| compound | symmetry | method | computed lowest direct bandgap [eV] |
|---|---|---|---|
| CdSn3O4 | P4mm | rev-vdW-DF2 | 1.216 |